First-principles data

Task: estimate the PBE result for rhombohedral GaLaO3 in R-3c.
Answer: softest optical mode frequency at q = 0 (negative if unstable) 15.76 cm-1

Task: estimate the PBE+D3(BJ) result for Zr2S3Te in P3m1.
Answer: DOS near E_F (about ±0.2 eV) 0.227 states/eV per atom

Q: What does r2SCAN give for LaSVO6 in C2/c?
A: The maximum spin magnetic moment on a single atom is 1.780 μB.

Q: What does PBEsol give for delta-TaN (remark: without LO-TO splitting)?
A: The highest optical phonon frequency at Γ is 410 cm-1.

Task: estimate the HSE06@PBE result for NaLiTaNbO6 in R3.
Answer: calculated minimum direct energy gap 5.085 eV

Task: estimate the PBE result for Co7Pd3 in P3m1 (+1% [1-100] uniaxial strain, lateral dimensions fixed).
Answer: calculated band gap E_g 0.0 eV

Q: What does PET-MAD-S 1.6 (machine-learned potential) give for AgGa2 in I4/mmm?
A: The volume is 17 Å3/atom.

Q: What does PBEsol give for ordered Cs0.5Rb0.5H in P4/mmm?
A: The enthalpy of formation is -0.2 eV/atom.

Task: estimate the PBE+U result for MgCd2Zn3Se6 in P31m (-1.2% uniaxial strain along [1-100]) (remark: doubtful: it includes the strain energy of another functional's geometry).
Answer: E(ε) − E(0) 3.266 meV/atom

Task: estimate the LDA result for GeIn2Te4 in R3m.
Answer: DOS near E_F (about ±0.2 eV) 0.238 states/eV per atom

As measured, BN (cubic, F-43m) has a density of 3.5 g/cm³ (approximate).
Q: What does r2SCAN give for BN in Fm-3m?
A: The D_calc is 3.868 g/cm^3, the ⟨d_NN⟩ is 1.747 Å, the length of lattice vector a is 3.493 Å and the average nearest-neighbor distance at the 6-coordinate B site is 1.747 Å.

Q: What does PBE give for PbVCSn in P3m1 (cell parameters taken from PbSiCSn) (remark: doubtful)?
A: The average distance from the V site to the atoms in its nearest-neighbour shell is 1.847 Å.

Q: What does PET-MAD-S 1.6+D3(BJ) (machine-learned potential) give for Bi3SbTe6 in Pm (+2.4% uniaxial strain along [100])?
A: The E(ε) − E(0) is 2.247 meV/atom and the uniaxial normal stress (compression negative) is 0.865 GPa.

Task: estimate the PBEsol result for ordered W0.75Mo0.25O3 in I4mm (+0.5% equibiaxial strain in (001)).
Answer: E(ε) − E(0) 0.866 meV/atom and average of the two in-plane principal stresses (tension taken as positive) 2.269 GPa

Q: What does PBE give for MgCd2Te3 in Cmc21?
A: The calculated band gap E_g is 1.2 eV.

Q: What does PBE+U give for CsNiCrF6 in Imma?
A: The net magnetic moment μ is 0.0 μB/atom.